DFT results

With r2SCAN+rVV10, we obtain for the reaction Ga-O + NH3 → Ga-NH2 + H-O of one molecule with one Ga-O bond in vitreous Ga2O3 (at one 1.79 Å bond picked for a low transition state and for a low product, with the attacked Ga bonded to 4 O, and the leaving O to 2 Ga at an angle of 103° to the bond, at the transition state) (remark: a learned potential made the glass; other bonds change too; the attacked bond doesn't fully break) a separation between the Ga under attack and the departing O of 3.24 Å, a distance from the molecule-derived N to the attacked Ga site of 1.89 Å, a distance of the transferred hydrogen atom from the molecule's nitrogen atom of 2.52 Å and a distance d(O–H) between the leaving and transferred atoms of 0.97 Å.
Calculations on the reaction Ga-O + NH3 → Ga-NH2 + H-O of one molecule with one Ga-O bond in vitreous InGaZnO4 (molecule placed beside a representative 1.84 Å Ga–O bond prior to reaction, attacked Ga with 4 O neighbours, leaving O with 2 Ga and 1 Zn at 115°, 122° to the bond) with r2SCAN+rVV10 (remark: a learned potential made the glass; other bonds change too) yield a separation between the Ga under attack and the departing O of 1.84 Å, a distance from the molecule-derived N to the attacked Ga site of 2.99 Å, a distance of the transferred hydrogen atom from the molecule's nitrogen atom of 1.03 Å and a distance d(O–H) between the leaving and transferred atoms of 4.20 Å.